Simulation summary

* rutile TiO2 in P42/mnm, Pd on Ti's site, charge +1, spin 1/2, about C1 symmetry: HSE06 hybrid DFT (remark: a lower, rearranged state exists) summed spin population Σρ(O) 0.97 electrons, summed spin population Σρ(Pd) 0.08 electrons, summed spin population Σρ(Ti) -0.05 electrons
* monoclinic zirconium(IV) oxide in No. 14, Sc substituting for Zr adjacent to Ta substituting for Zr (ScZr–TaZr), q = +1, S = 1/2, approximately C1 symmetry: r²SCAN on HSE06 geometries summed spin population Σρ(O) 1.05 electrons, summed spin population Σρ(Sc) -0.01 electrons, summed spin population Σρ(Ta) 0.00 electrons, summed spin population Σρ(Zr) -0.04 electrons
* cubic yttrium sesquioxide, Ti substituting for Y (TiY), defect charge +2, S = 1/2, Y position (6 × O, d_avg = 2.28 Å), ~C1 point symmetry: PBEsol on HSE06 geometries summed spin population Σρ(O) 1.04 electrons, summed spin population Σρ(Ti) -0.01 electrons, summed spin population Σρ(Y) -0.02 electrons
* alpha-quartz silicon(IV) oxide, P substituting for Si adjacent to Zr substituting for Si (PSi–ZrSi), q = 0, S = 1/2, approximately C1 symmetry: DD-PBE0 on HSE06 geometries (remark: this charge is never the stable one) summed spin population Σρ(O) 0.41 electrons, summed spin population Σρ(P) 0.56 electrons, summed spin population Σρ(Si) 0.02 electrons, summed spin population Σρ(Zr) 0.00 electrons